## 2H-ZnS
r2SCAN+rVV10 results
density: 4.18 g/cm³
energy above competing phases: -568 meV/atom
cohesive energy: 3.35 eV/atom
experiment: density = 4.09 g/cm³ (wurtzite 2H, X-ray density); ZnS (phase not stated): cohesive energy = 3.16 eV per atom

## Sc₄SnCN₂ in No. 156
phonons alone in PBEsol, at 300 K results
mean free path of electrons at 300 K: 9.7 nm

## Cs₄Zr₃Se₁₄ (cesium zirconium selenide) in No. 15
HSE06 results
calculated band gap: 2.29 eV

## NbO₂F in No. 8
r2SCAN results
net moment: 0.00 μB per atom

## Re₃SnAs₆ (rhenium tin arsenide) in No. 64
r2SCAN+rVV10 results
volume: 17.3 Å³ per atom

## TaNiH3 in Cmcm, element: H
a learned potential, harmonic, on a structure that the potential relaxed and DFT didn't results
lowest optical phonon at Γ (negative if imaginary) by a learned potential: 102 cm⁻¹
highest phonon at Γ without the LO shift by a learned potential: 1389 cm⁻¹
lowest phonon among the waves that double the cell (negative if imaginary) by a learned potential: 58 cm⁻¹
most imaginary phonon (negative, or 0 if there is none) by a learned potential: 0 cm⁻¹
top of the phonon spectrum by a learned potential: 1427 cm⁻¹
mean phonon frequency by a learned potential: 734 cm⁻¹

## MgIn₂S₄ (magnesium indium sulfide) in No. 91
r2SCAN results
density: 4.07 g/cm³
energy above competing phases: -7 meV/atom
cohesive energy: 3.66 eV/atom
experiment: MgIn2S4 (spinel, Fd-3m): density = 4.132 g/cm³ (X-ray density)

## KBeB₂N₃ in No. 63, temperature: 300, bands: hse06, carriers: holes, doping: 19
AMSET (r2SCAN's bands fitted to HSE06's, with spin-orbit coupling) results
mobility of holes at 300 K by AMSET: 6 cm²/(V s)
mobility of holes at 300 K by AMSET along the second-best axis: 8 cm²/(V s)
share of polar phonons in the pure crystal's scattering of holes at 300 K: 100 %
mobility with 10¹⁹ holes per cm³ at 300 K by AMSET: 13 cm²/(V s)
conductivity with 10¹⁹ holes per cm³ at 300 K by AMSET: 20 S/cm
Seebeck coefficient with 10¹⁹ holes per cm³ at 300 K by AMSET: 364 μV/K